DFT results

| crystal | symmetry | case | theory | remark | result |
|---|---|---|---|---|---|
| trigonal ordered Si₀.₅Sn₀.₅ | P3̄m1, trigonal | - | PBE | - | average volume per atom 27.6 Å3/atom |
| VAsO5 | P-1 | +3% biaxial strain in the (001) plane | vdW-DF2 | doubtful | harmonic average of the effective mass of holes over crystal directions 6.022 m0 |
| delafossite copper indium oxide | R3̄m, rhombohedral | +1% biaxial strain in the (0001) plane | PBE | - | energy difference ΔE with respect to the unstrained lattice 0.890 meV atom⁻¹ |
| monoclinic Hf₂ZrS₂Se₄ | Cm, monoclinic | - | PBE+D3(BJ) | - | harmonic average of the effective mass of holes over crystal directions 0.274 m0 |